Simulation summary

At the PBEsol level, tetragonal Ba2CaN2 [I4/mmm, no. 139] (remark: without LO-TO splitting) shows a highest zone-center phonon frequency of 405 cm⁻¹.

At the PBEsol level, B2 LuIr [Pm-3m] shows an elastic constant C11 of 156.6 GPa, an elastic constant C12 of 166.8 GPa and an elastic constant C44 of 79.24 GPa.